| formula | symmetry | system | functional | remark | result |
|---|---|---|---|---|---|
| hexagonal Ti$_{2}$Hf$_{3}$Si$_{3}$ | No. 193 | - | r²SCAN | - | bulk modulus 150 GPa |
| Ga2TlN3 (010) | Cmc21 | - | r²SCAN | - | surface energy 1.5 J/m2 |
| (01$\bar{1}$2) trigonal GaCo$_{3}$Sc$_{2}$ surface | No. 164 | - | r²SCAN | - | surface energy 1.7 J/m2 |
| tetragonal Li$_{4}$NaCs$_{2}$SbTe$_{2}$ | No. 139 | - | G0W0 from r²SCAN | - | calculated excess of the least direct gap over the band gap by G0W0, before the exciton 0.00 eV |
| calcite-type CrBO$_{3}$ | - | - | r²SCAN | - | formation energy -2.5 eV/atom |
| triclinic Al$_{2}$LiSiB$_{3}$O$_{10}$ | No. 2 | - | r²SCAN | - | calculated band gap 7.0 eV |
| Sr2PI | R-3m | Na on Sr's site | r²SCAN, against HSE06's band edges | - | defect's donor level, below the conduction-band bottom 2.05 eV; defect's acceptor level, above the valence-band top 0.69 eV; defect's deepest level, from the nearer band edge 0.69 eV; peak of the defect's emission 1.30 eV; defect's classical barrier to capture 1.24 eV |
| tetragonal MnTbSi | No. 129 | - | r²SCAN | 4f moments left out | magnetic moment 0.0 μB/atom |